{"compound": "MoSiC2", "space_group": "P3m1", "method": "PBE", "remark": "doubtful: it includes the strain energy of another functional's geometry", "formation energy [eV/atom]": 0.2}
{"compound": "monoclinic NbO8V3", "space_group": "Cm, No. 8", "system": "spins ferromagnetic", "method": "PBEsol", "formation energy [eV/atom]": -2.5}
{"compound": "ReB2-type B2Ru", "space_group": "P63/mmc, No. 194", "method": "PBEsol", "formation energy [eV/atom]": -0.3}
{"compound": "Ti3VSi8", "space_group": "Amm2", "method": "PET-OMat-S (machine-learned potential)", "formation energy [eV/atom]": -0.5}
{"compound": "monoclinic GaTaTe4", "space_group": "P2/m, No. 10", "method": "PBE+D3(BJ)", "formation energy [eV/atom]": -0.2}
{"compound": "tetragonal AsBaFHg", "space_group": "P4/nmm, No. 129", "method": "vdW-DF-cx", "formation energy [eV/atom]": -2.0}
{"compound": "rhombohedral ordered Mg0.2Zn0.8S0.8Se0.2", "space_group": "R3m, No. 160", "method": "LDA", "formation energy [eV/atom]": -1.0}
{"compound": "half-Heusler TiNiGe", "space_group": "F-43m", "method": "PBEsol", "formation energy [eV/atom]": -0.7}
{"compound": "cubic Li4NaS4Tl3", "space_group": "P-43m, No. 215", "method": "r2SCAN", "remark": "doubtful: it includes the strain energy of another functional's geometry", "formation energy [eV/atom]": -0.8}
{"compound": "rhombohedral ordered K0.5Li0.5NbO3", "space_group": "R3m, No. 160", "method": "PBE", "formation energy [eV/atom]": -2.2}
{"compound": "WCS", "space_group": "C2/m", "method": "PBE", "formation energy [eV/atom]": 0.3}
{"compound": "tetragonal GaN4Pb2Ta", "space_group": "P4mm, No. 99", "method": "vdW-DF-C09", "remark": "doubtful: it includes the strain energy of another functional's geometry", "formation energy [eV/atom]": -0.4}